Calculated properties

## chalcopyrite MgSiAs2
ensemble Monte Carlo (on r2SCAN's valleys corrected by HSE06) results
electron drift velocity v_d (E = 100 kV/cm, T = 600 K): 0.63 10⁷ cm/s

## rhombohedral mercury zinc oxide (HgZnO2) in R-3m, rhombohedral
ensemble Monte Carlo (on r2SCAN's valleys corrected by HSE06) results
remark: with imaginary phonons left out
electron drift velocity v_d (E = 100 kV/cm, T = 600 K): 0.76 10⁷ cm/s